Tl5AtCl4 (C2/m) was studied in r²SCAN+rVV10, where its average Bader volume of Tl equals 31.6 Å^3, its average Bader volume of At equals 50.8 Å^3 and its average Bader volume of Cl equals 31.5 Å^3.
Fe7Co (R-3m) was studied in r2SCAN meta-GGA, where its volume equals 11.6 Å³ per atom.